{"formula": "elementary step *OH → *H + *O on Ru(101̄5)", "xc": "optB88-vdW//rev-vdW-DF2", "remark": "the same calculation in rev-vdW-DF2 missed its lab check", "activation barrier from the adsorbed reactant [eV]": 0.94}